DFT results

At the r2SCAN molecular dynamics level, the recoil ejection of Ga from the surface of rearranged form of bare β-Ga2O3(010) (kick along the outward normal to the Ga atom, which has 4 Ga-O bonds to the surface and lies 0.29 Å below the highest atom, 1.37 nm² cell at 0 K, one trajectory after a recoil of 14.6 eV) shows an instantaneous restoring force experienced by Ga at time 8.51 fs of 5.06 eV/Å, an instantaneous restoring force experienced by Ga at time 18 fs of 5.81 eV/Å, an instantaneous restoring force experienced by Ga at time 26.99 fs of 3.16 eV/Å, an instantaneous restoring force experienced by Ga at time 38.98 fs of 1.05 eV/Å, an instantaneous restoring force experienced by Ga at time 51.81 fs of 1.80 eV/Å and an instantaneous restoring force experienced by Ga at time 63.22 fs of 1.88 eV/Å.